Calculated properties

According to r²SCAN, iridium substituting for aluminum (Ir(Al)) in monoclinic Al₇InN₈ [Cm, monoclinic] (alloy with ordered site occupancy, 4b crystallographic site with 4 adjacent nitrogen atoms, 1.90 Å away on average) has a distance from the Ir atom to its nearest neighbour, N (charge +2) of 1.94 Å, a displacement of the Ir atom from the lattice site (charge +2) of 0.14 Å, a distance from the Ir atom to its nearest neighbour, N (charge +1) of 2.00 Å, a displacement of the Ir atom from the lattice site (charge +1) of 0.10 Å, a distance from the Ir atom to its nearest neighbour, N (charge 0) of 2.04 Å and a displacement of the Ir atom from the lattice site (charge 0) of 0.07 Å.
At the DD-RSH-CAM level, iridium substituting for silicon (Ir(Si)) in sinoite (disilicon dinitride oxide) shows a distance from the Ir atom to its nearest neighbour, N (charge -4) of 2.07 Å and a displacement of the Ir atom from the lattice site (charge -4) of 0.74 Å.
At the r2SCAN+rVV10 level, iridium substituting for boron (Ir(B)) in h-boron nitride (remark: this charge state isn't settled) shows a distance from the Ir atom to its nearest neighbour, N (charge -2) of 2.03 Å and a displacement of the Ir atom from the lattice site (charge -2) of 1.04 Å.
At the DD-RSH-CAM level, iridium substituting for aluminum (Ir(Al)) in wurtzite aluminium nitride shows a distance from the Ir atom to its nearest neighbour, N (charge -1) of 2.13 Å, a displacement of the Ir atom from the lattice site (charge -1) of 0.09 Å, a distance from the Ir atom to its nearest neighbour, N (charge -2) of 2.04 Å, a displacement of the Ir atom from the lattice site (charge -2) of 0.45 Å, a distance from the Ir atom to its nearest neighbour, N (charge -3) of 2.06 Å and a displacement of the Ir atom from the lattice site (charge -3) of 0.55 Å.
According to HSE06, iridium substituting for gallium (Ir(Ga)) in wurtzite gallium mononitride [P6₃mc, hexagonal] has a distance from the Ir atom to its nearest neighbour, N (charge -1) of 2.09 Å and a displacement of the Ir atom from the lattice site (charge -1) of 0.11 Å.